{"compound": "Si2 Zr1", "space_group": "Cmcm, #63", "system": "Be_{Si}, most favorable crystallographically distinct site, rich conditions limited only by the pure elements or spontaneous vacancies, no other intermetallics or compounds included", "method": "DFT (r2SCAN)", "remark": "not checked against measurements", "solution energy (Zr-rich, Be from bulk Be) [eV]": -0.84, "solution energy (Si-rich, Be from bulk Be) [eV]": -0.05}
{"compound": "ZnS in the cubic F-43m structure with 1.56% of the Zn atoms replaced by In (4.0×10²⁰ cm⁻³)", "system": "periodically repeated neutral dopants, lattice constants fixed at the undoped r2SCAN values, no SOC", "method": "LAK on r2SCAN geometries", "remark": "not checked against measurements", "mean energy of the minority-spin In s level in the conduction band (above the valence band edge) [eV]": 3.51, "bottom of the minority-spin In s level in the conduction band (above the valence band edge) [eV]": 3.41, "top of the minority-spin In s level in the conduction band (above the valence band edge) [eV]": 3.58, "filling of the minority-spin In s level in the conduction band [%]": 0.0, "share on In of the minority-spin In s level in the conduction band [%]": 40}